Computed values

At the harmonic transition-state theory on optB88-vdW//rev-vdW-DF2 level, the reaction cyclo[CH(SiI3)CHCHCHCH]* → (Cp)* + SiI3* on Si-terminated Mo5Si3(110) (remark: the same calculation in rev-vdW-DF2 missed its lab check on barriers; the barrier may be far too high, as the path may not begin at the reactant's lowest pose; DFT didn't follow the whole path) shows a log10 of the forward rate constant in s⁻¹ at 200 °C of 6.0, a log10 of the forward rate constant in s⁻¹ at 300 °C of 7.6, a log10 of the forward rate constant in s⁻¹ at 400 °C of 8.6, a log10 of the reverse rate coefficient in s⁻¹ per surface site at 300 °C, for unit coverages of the reacting species of 1.3 and a log10 of the probability of reaction per surface impingement from the gas at 300 °C of 0.0. According to harmonic transition-state theory on rev-vdW-DF2, the reaction MoHCp(CO)3* → MoH(cyclo[CCHCHCHCH])(CO)3* + H* on Mo(110) precovered with 1.7 (Cp) per nm² (1.75 nm² surface supercell) (remark: this method missed its lab check on clean surfaces' barriers; an adsorbed state may be short-lived; it may split as it lands; the barrier may be too high, as the path starts above the reactants' lowest state; may be too fast, as any rise to the separated fragments isn't counted) has a log10 of the forward rate constant in s⁻¹ at 200 °C of -4.6, a log10 of the forward rate constant in s⁻¹ at 300 °C of -1.4 and a log10 of the forward rate constant in s⁻¹ at 400 °C of 0.8. According to harmonic transition-state theory on RPBE//rev-vdW-DF2, the reaction Hf(N(CH3)2)3(NH3)* → Hf(HN(CH3)2)(N(CH3)2)2(NH2)* on Hf/N-terminated HfN(100) has a log10 of the forward rate constant in s⁻¹ at 200 °C of 9.0, a log10 of the forward rate constant in s⁻¹ at 300 °C of 9.8, a log10 of the forward rate constant in s⁻¹ at 400 °C of 10.4 and a log10(k_rev/s⁻¹) at 300 °C of 2.4. At the harmonic transition-state theory on rev-vdW-DF2 level, the reaction Rh(CH2CHCHCH2)(Cp)* → Rh(CH2CHCHCH2)* + (Cp)* on Rh(111) (remark: this method missed its lab check on barriers; an adsorbate's ring lies on the surface, and has nearly left its metal; the saddle has no imaginary mode on a rigid slab) shows a log10 of the forward rate constant in s⁻¹ at 200 °C of 12.3, a log10 of the forward rate constant in s⁻¹ at 300 °C of 12.3 and a log10 of the forward rate constant in s⁻¹ at 400 °C of 12.3. According to harmonic transition-state theory on r²SCAN+rVV10//rev-vdW-DF2, decomposition of surface-bound Ni(CH2CHCH2) to Ni* and CH2CHCH2* on Al-terminated Ni2Al3 (10-11) (remark: the same calculation in rev-vdW-DF2 missed its lab check on barriers) has a log10 of the forward rate constant in s⁻¹ at 200 °C of 1.1, a log10 of the forward rate constant in s⁻¹ at 300 °C of 3.1, a log10 of the forward rate constant in s⁻¹ at 400 °C of 4.6 and a log10 of the reverse rate coefficient in s⁻¹ per surface site at 300 °C, for unit coverages of the reacting species of 6.8. At the harmonic transition-state theory on r²SCAN+rVV10//rev-vdW-DF2 level, the reaction Ru(EtCp)2* → Ru(EtCp)* + (EtCp)* on Ru(10-15) precovered with 11.8 H per nm² (1.69 nm² surface supercell) (remark: the same calculation in rev-vdW-DF2 missed its lab check on clean surfaces' barriers; an adsorbate's ring lies on the surface, and has nearly left its metal; an adsorbed state may be short-lived; may be too fast, as any rise to the separated fragments isn't counted) shows a log10 of the forward rate constant in s⁻¹ at 200 °C of 7.4, a log10 of the forward rate constant in s⁻¹ at 300 °C of 8.4 and a log10 of the forward rate constant in s⁻¹ at 400 °C of 9.1. At the harmonic transition-state theory on RPBE//rev-vdW-DF2 level, *NH3 → *NH2 + *H on CH2CHCH2*-precovered Ir(111), 2.9 CH2CHCH2* nm⁻² (1.03 nm² surface supercell) (remark: the reactant is unbound in this method, so this means little) shows a log10 of the forward rate constant in s⁻¹ at 200 °C of 3.2, a log10 of the forward rate constant in s⁻¹ at 300 °C of 4.8 and a log10 of the forward rate constant in s⁻¹ at 400 °C of 5.9. At the harmonic transition-state theory on r²SCAN+rVV10//rev-vdW-DF2 level, the reaction Co(acac)3* → Co(CH3C(O)CHC(CH2)O)(acac)2* + H* on Si-terminated CoSi2(111) precovered with 4.0 CH3 per nm² (1.49 nm² cell, acac: acetylacetonate) (remark: the same calculation in rev-vdW-DF2 missed its lab check on clean surfaces' barriers; may be too fast, as any rise to the separated fragments isn't counted) shows a log10 of the forward rate constant in s⁻¹ at 200 °C of 3.2, a log10 of the forward rate constant in s⁻¹ at 300 °C of 4.8, a log10 of the forward rate constant in s⁻¹ at 400 °C of 5.9 and a log₁₀ of the reaction probability per gas-surface collision at 300 °C, without blocking by the layer of -7.6. According to harmonic transition-state theory on RPBE//rev-vdW-DF2, Si2H6* dissociation to 2 SiH3* on the Si termination of NbSi2(10-12), precovered with 9.1 Cl per nm² (1.53 nm² surface supercell) (remark: the surface itself rearranges; the layer rearranges into a lower form than its reference; an adsorbed state may be short-lived; it may split as it lands; the layer has a lower arrangement that the search missed; counts from the reactant's rearranged layer; the top may be too high, as its layer is in a higher form than the reactant's; the search may have missed a lower arrangement of the layer; may include a further rebuilding of the surface; getting through the layer probably has a higher barrier; only an estimate, as no saddle converged; the reactant is unbound in this method, so this means little) has a log10 of the forward rate constant in s⁻¹ at 200 °C of -17.2, a log10 of the forward rate constant in s⁻¹ at 300 °C of -12.5 and a log10 of the forward rate constant in s⁻¹ at 400 °C of -9.2. According to harmonic transition-state theory on optB88-vdW//rev-vdW-DF2, the dissociation of adsorbed Co(CO)3(NO) into adsorbed Co(CO)2(NO) and CO on the Al/Co-terminated CoAl(110) surface bearing 4.4 H atoms per nm² (0.91 nm² surface supercell) (remark: the same calculation in rev-vdW-DF2 missed its lab check on clean surfaces' barriers; may be too fast, as any rise to the separated fragments isn't counted) has a log10 of the forward rate constant in s⁻¹ at 200 °C of 9.0, a log10 of the forward rate constant in s⁻¹ at 300 °C of 9.6, a log10 of the forward rate constant in s⁻¹ at 400 °C of 10.0 and a log₁₀ of the reaction probability per gas-surface collision at 300 °C, without blocking by the layer of 0.0. According to harmonic transition-state theory on r²SCAN+rVV10//rev-vdW-DF2, the reaction Si2Cl6* → 2 SiCl3* on Si-terminated IrSi(011) (axes b < a < c) precovered with 2.5 CH2CHCH2 per nm² (1.57 nm² surface supercell) (remark: the same calculation in rev-vdW-DF2 missed its lab check on clean surfaces' barriers; the barrier may be too high, as the path starts above the reactants' lowest state; the barrier may be too low, as DFT didn't follow the whole path; may be too fast, as any rise to the separated fragments isn't counted) has a log10 of the forward rate constant in s⁻¹ at 200 °C of -15.5, a log10 of the forward rate constant in s⁻¹ at 300 °C of -10.3, a log10 of the forward rate constant in s⁻¹ at 400 °C of -6.6 and a log₁₀ of the reaction probability per gas-surface collision at 300 °C, without blocking by the layer of -22.7. At the harmonic transition-state theory on optB88-vdW//rev-vdW-DF2 level, the elementary step SiH2I2* → SiHI2* + H* on NiSi2(111) (Si termination) with PF3 pre-adsorbed at 1.7 per nm² (1.15 nm² surface supercell) (remark: the same calculation in rev-vdW-DF2 missed its lab check on clean surfaces' barriers; an adsorbed state may be short-lived) shows a log10 of the forward rate constant in s⁻¹ at 200 °C of 6.3, a log10 of the forward rate constant in s⁻¹ at 300 °C of 7.4, a log10 of the forward rate constant in s⁻¹ at 400 °C of 8.2 and a log10 of the reverse rate coefficient in s⁻¹ per surface site at 300 °C, for unit coverages of the reacting species of -1.3. According to harmonic transition-state theory on RPBE//rev-vdW-DF2, the reaction Ti(CH3CH(CH3)O)4* → Ti(CH3CH(CH3)O)3(CH3C(CH3)O)* + H* on Si-terminated C54-TiSi2(111) precovered with 3.3 N(CH3)2 per nm² (1.82 nm² cell) (remark: may be too fast, as any rise to the separated fragments isn't counted; the reactant is unbound in this method, so this means little) has a log10 of the forward rate constant in s⁻¹ at 200 °C of -3.1, a log10 of the forward rate constant in s⁻¹ at 300 °C of -0.2 and a log10 of the forward rate constant in s⁻¹ at 400 °C of 1.9. According to harmonic transition-state theory on RPBE//rev-vdW-DF2, the reaction C2H6* → 2 CH3* on Mo/Si-terminated tetragonal MoSi2(110) (remark: the reactant is unbound in this method, so this means little) has a log10 of the forward rate constant in s⁻¹ at 200 °C of -17.8, a log10 of the forward rate constant in s⁻¹ at 300 °C of -12.6 and a log10 of the forward rate constant in s⁻¹ at 400 °C of -8.9. According to harmonic transition-state theory on optB88-vdW//rev-vdW-DF2, Cu(CF3C(O)CC(CF3)O)* -> Cu* + CF3C(O)CC(CF3)O* on θ-CuAl2(101), Al/Cu terminated (remark: the same calculation in rev-vdW-DF2 missed its lab check on barriers; an earlier saddle may be higher) has a log10 of the forward rate constant in s⁻¹ at 200 °C of 9.2, a log10 of the forward rate constant in s⁻¹ at 300 °C of 9.8, a log10 of the forward rate constant in s⁻¹ at 400 °C of 10.2 and a log10 of the reverse rate coefficient in s⁻¹ per surface site at 300 °C, for unit coverages of the reacting species of 7.2. According to harmonic transition-state theory on r²SCAN+rVV10//rev-vdW-DF2, the surface reaction SiHBr* → SiBr* + H* over ZrSi2(021), Si-terminated, axes c < a < b (remark: the same calculation in rev-vdW-DF2 missed its lab check on barriers) has a log10 of the forward rate constant in s⁻¹ at 200 °C of 10.4, a log10 of the forward rate constant in s⁻¹ at 300 °C of 10.8, a log10 of the forward rate constant in s⁻¹ at 400 °C of 11.1 and a log10 of the reverse rate coefficient in s⁻¹ per surface site at 300 °C, for unit coverages of the reacting species of 4.9.